First-principles data

HSE06 hybrid DFT predicts that Ta₂C [Pnma, no. 62] has a calculated band gap of 0.00 eV. When Ta2C (hexagonal) is measured, the band gap is 0 eV (metallic, no gap).
DFT (PBEsol) predicts that Ga substituting for Hg in AgHg2AlSe4 [I-42m] (1 in 8) has a substitution energy of -0.20 eV.
r2SCAN meta-GGA gives a Fe₅Pt₃Pd₂(110) slab [P4/mmm, no. 123] (7.6 Å slab) a calculated band gap of 0.00 eV.
BEEF-vdW predicts that SrLa₂Ag [P4mm, no. 99] has a density of states within about 0.4 eV of the Fermi energy of 1.297 states/eV per atom.
vdW-DF2 gives neutral Mg on the Cu site (site 1 of 3) in Mg₄RhCu₃ [P4/mmm, no. 123] (periodic cell with 32 atoms) a density of states within about 0.4 eV of the Fermi energy of 0.384 states/eV per atom.
r2SCAN meta-GGA predicts that a SrMgCu₂Zn₂(112̄0) slab [P3̄m1, no. 164] (6.4 Å slab) has a surface energy σ of 1.01 J m⁻².
r2SCAN meta-GGA predicts that a η-TiNi₃(0001) slab [P6₃/mmc, no. 194] (10.3 Å slab) has a work function Φ of 5.11 eV.
DFT (PBEsol) gives a (100) film of BaIn3Bi (about 7 Å thick) a work function Φ of 3.61 eV.
r²SCAN+SOC predicts that Si at the Ge position in BaNi₂Ge [P6₃/mmc, no. 194] (site fraction 1/8) (remark: doubtful: it includes the strain energy of another functional's geometry) has a substitution energy of -0.26 eV.
DFT (PBEsol) gives an IrPt₂(101̄0) slab [P3̄m1, no. 164] (16.7 Å slab) a surface energy σ of 2.29 J m⁻².
PET-MAD-S 1.6 (machine-learned potential) predicts that Nb₂V₃Al [P6₃/mmc, no. 194] has a cell volume per atom of 15.5 Å³/atom.
r²SCAN+D3(BJ) predicts that a 2D sheet of ordered Ga₀.₅Al₀.₅Se₀.₅S₀.₅ [P3m1, no. 156] (2 layers thick) (remark: doubtful) has an E_vac − E_VBM of 5.10 eV.